## Ca2P2S6 [C2/m]
r2SCAN+rVV10 results
phosphorus 3p occupation number per atom: 2.9
sulfur 3p occupation number per atom: 4.8
centre of gravity of the occupied S 3p states with respect to the top of the valence band: -1.70 eV

## LaAg5F8 [I-4m2]
r2SCAN shifted to the HSE06 gap results
long-wavelength index of refraction: 1.76
high-frequency dielectric constant ε∞: 3.09
589 nm refractive index: 1.79
long-wavelength refractive-index anisotropy: 0.010
double refraction for 589 nm light: 0.019
Abbe number (νd): 24

## TaFe4B2 [Cmmm]
r2SCAN results
net magnetization: 1.3 μ_B/atom

## CsGd2Ag3Se5 [Cmcm]
r2SCAN+rVV10 results
maximum local spin magnetic moment μ_spin within a sphere: 6.98 μ_B
energy of the most stable non-altermagnetic spin configuration with respect to the most stable altermagnetic one: -2.0 meV per magnetic atom

## Li3Np2PuSe6 [C2/m]
r2SCAN results
conduction-band density-of-states effective mass: 9.1 m₀
conduction band effective density of states Nc at 300 K: 6.9e+20 cm⁻³
gap to the next-higher conduction band in the same spin channel: 0.01 eV
energy of the opposite-spin conduction band minimum above the CBM: 0.81 eV
effective mass of holes: 1.0 m₀
hole DOS effective mass: 1.9 m₀

## LaCu6Ga4 [P-6m2]
r2SCAN results
calculated band-gap energy: 0.0 eV

## β-Ti6Sn5
r2SCAN results
average QTAIM atomic volume of Ti: 12.8 Å3
average QTAIM atomic volume of Sn: 26.9 Å3

## Eu4Ir [I41/amd], 151Eu Mössbauer spectrum
r2SCAN results
Eu IS vs. EuF3: -4.6 mm/s
Eu quadrupole coupling constant: -7.51 mm/s
electric field gradient Vzz at Eu: -5.98 ×10²¹ V/m²
quadrupole asymmetry parameter for europium: 0.80

## ZrVSi [P4/nmm]
r2SCAN results
elastic stiffness C11: 205 GPa
elastic stiffness C12: 172 GPa
elastic stiffness C13: 78.6 GPa
elastic stiffness C33: 328 GPa
elastic stiffness C44: 110 GPa
elastic stiffness C66: 157 GPa

## La2InBi5 [Cmmm]
r2SCAN+rVV10 results
magnitude of CQ(In): 81.9 MHz
highest nuclear quadrupole resonance frequency of indium: 13.1 MHz

## Ba3ZnFe2O9 [P-3m1]
r2SCAN+U results
elastic stiffness C11: 237 GPa
elastic stiffness C12: 84.7 GPa
elastic stiffness C13: 65.4 GPa
elastic stiffness C33: 247 GPa
elastic stiffness C44: 58.4 GPa
elastic stiffness C14: 24.2 GPa

## Ti5Fe4Cu [P4/mmm]
r2SCAN results
electronic DOS at the Fermi energy: 0.58 per eV per atom

## C10H14CuO4 [P21/c]
r2SCAN+rVV10 shifted to the HSE06 gap results
long-wavelength index of refraction: 1.70
high-frequency dielectric constant ε∞: 2.91
589 nm refractive index: 1.74
long-wavelength refractive-index anisotropy: 0.191
double refraction for 589 nm light: 0.219
Abbe number (νd): 28

## Hf4AuZn [P4/mmm]
r2SCAN results
plasma energy ħω_p: 3.34 eV
square root of the mean-square Fermi velocity: 3.84 ×10⁵ m/s
electrical resistivity times electron MFP: 18.7 ×10⁻¹⁶ Ω m²
lowest Drude plasma frequency: 2.64 eV
maximum plasma energy ħω_p: 3.64 eV
ρ0λ along the best axis: 16.2 ×10⁻¹⁶ Ω m²

## Cs3SrHg2F9 [P-3m1]
r2SCAN results
cesium 5p occupation number per atom: 6.0
centre of gravity of the occupied Cs 5p states with respect to the top of the valence band: -6.03 eV
mercury 5d occupation number per atom: 9.9
centre of gravity of the occupied Hg 5d states with respect to the top of the valence band: -3.94 eV
fluorine 2p occupation number per atom: 5.8
centre of gravity of the occupied F 2p states with respect to the top of the valence band: -2.21 eV

## SrZnGaAl2 [Imm2]
r2SCAN results
Re(ε) at 633 nm: 6.6
imaginary relative permittivity (2nk) at 633 nm: 27

## TiTaPd6 [P4/mmm]
r2SCAN results
calculated band-gap energy: 0.0 eV

## BaCdGeSe4 [Ama2]
r2SCAN+rVV10 results
electron effective mass along a: 0.45 m₀
c-axis electron effective mass: 0.48 m₀
electron effective mass along b: 0.52 m₀

## LaFeSi2 [R-3m]
r2SCAN results
volume: 19 Å³/atom

## Sc7NCl12 [R-3]
r2SCAN results
elastic stiffness C15: -1.3 GPa

## Cu3Ag [Imma]
r2SCAN results
Re(ε) at 633 nm: -10
imaginary relative permittivity (2nk) at 633 nm: 6.4

## Ca4Zn3Ga5 [Pm]
r2SCAN results
Ca 3d partial density of states at the Fermi level per eV per Ca atom: 0.33
Zn 3d partial density of states at the Fermi level per eV per Zn atom: 0.012
Ga 4s partial density of states at the Fermi level per eV per Ga atom: 0.025
Ga 4p partial density of states at the Fermi level per eV per Ga atom: 0.42

## BaPdAuSb2 [P21/m]
r2SCAN+rVV10 results
volume: 25 Å³/atom

## Y2FeIr3P4 [P-4m2]
r2SCAN results
yttrium 4d occupation number per atom: 2.2
normalized first moment of the occupied Y 4d projected density of states about EF: -3.21 eV
iron 3d occupation number per atom: 6.8
normalized first moment of the occupied Fe 3d projected density of states about EF: -2.44 eV
iridium 5d occupation number per atom: 7.9
normalized first moment of the occupied Ir 5d projected density of states about EF: -3.88 eV

## Cs3CuTeS9 [Cmce]
r2SCAN+rVV10 results
electron band mass: 2.90 m₀

## Au7Sb [C2/m]
r2SCAN results
elastic stiffness C11: 166 GPa
elastic stiffness C12: 130 GPa
elastic stiffness C13: 121 GPa
elastic stiffness C22: 143 GPa
elastic stiffness C23: 126 GPa
elastic stiffness C33: 116 GPa

## BaCa2In6O12 [P-6]
r2SCAN results
K/G: 2.24
longitudinal sound velocity: 6.01 km/s
transverse sound velocity: 3.18 km/s
average sound velocity: 3.56 km/s
T_Debye: 448 K
minimum lattice thermal conductivity κ_min: 1.2 W/m-K

## AgBi4Te7 [P-3m1]
r2SCAN+rVV10 results
average QTAIM charge of Ag: 0.22 e
average QTAIM charge of Bi: 0.75 e
average QTAIM charge of Te: -0.46 e

## CrIr2Pd [R-3m]
r2SCAN results
interband ε2 at 0.5 eV: 151
interband ε2 at 0.75 eV: 82
interband ε2 at 1 eV: 47
interband ε2 at 1.25 eV: 44
interband ε2 at 1.5 eV: 45
interband ε2 at 2 eV: 32

## YNi2Ge [R-3m]
r2SCAN results
electronic DOS at the Fermi energy: 0.58 per eV per atom

## Hf3Zr3CoAs2 [P-62m]
r2SCAN results
interband ε2 at 3 eV: 14
interband ε2 at 5 eV: 11

## Rh2Ge [Fm-3m]
r2SCAN results
electronic DOS at the Fermi energy: 0.59 per eV per atom